Calculated properties

r²SCAN predicts that an As atom occupying a P lattice site (AsP) (3-fold site) in WNiP (P31m) (substituted fraction x = 1/9) has a unit cell dimension a of 5.815 Å, a unit-cell parameter c of 3.786 Å, an average distance from the impurity site to the 3 nearest atoms of 2.279 Å and a ΔV_atom/V_atom of 1.176 %.

GGA-PBEsol gives Ru substituting for Fe (next to 1 Co, 10 Fe and 3 Pd) in Fe6CoPd (R-3m) (1 in 24) a unit cell dimension a of 4.051 Å, a unit-cell parameter c of 19.91 Å, an average distance from the impurity site to the 14 nearest atoms of 2.688 Å and a ΔV_atom/V_atom of 0.568 %.

GGA-PBEsol gives a Ga atom occupying a Pt lattice site (GaPt) in Pt2Pd (I4/mmm) (substituted fraction x = 1/18) a unit cell dimension a of 2.759 Å, a unit-cell parameter c of 11.66 Å, an average distance from the impurity site to the 12 nearest atoms of 2.733 Å and a ΔV_atom/V_atom of -0.288 %.

GGA-PBEsol gives Pb4Cd3SeTe6 (C2/m) a unit cell dimension a of 14.51 Å, a unit-cell parameter b of 4.406 Å, a unit-cell parameter c of 13.11 Å and a lattice parameter β (conventional cell) of 95.25 °.

r²SCAN gives Hg substituting for In in MgLaZnIn (F-43m) (12.5% Hg) a unit cell dimension a of 7.314 Å, an average distance from the impurity site to the 8 nearest atoms of 3.140 Å and a ΔV_atom/V_atom of -0.346 %.

r²SCAN gives a Mn atom occupying a Fe lattice site (MnFe) (6-fold site) in Fe7Al4Ge6 (Im-3m) (substituted fraction x = 1/14) (remark: doubtful) a unit cell dimension a of 7.730 Å, an average distance from the impurity site to the 6 nearest atoms of 2.384 Å and a ΔV_atom/V_atom of 1.367 %.

r²SCAN gives Sn4GeTe5 (C2/m) a unit cell dimension a of 7.700 Å, a unit-cell parameter b of 4.445 Å and a unit-cell parameter c of 18.37 Å.

r²SCAN gives Sn3Si5C3Ge5 (Pm) a unit cell dimension a of 6.588 Å, a unit-cell parameter b of 3.761 Å and a unit-cell parameter c of 12.56 Å.